DFT results

P-AuBr, (001) in-plane biaxial strain of -0.8% / PBE+D3(BJ) / lowest q = 0 optical phonon frequency ν_opt (minus sign if imaginary): 21.39 1/cm / average ε_∞: 6.467 / n_∞ (orientational average): 2.543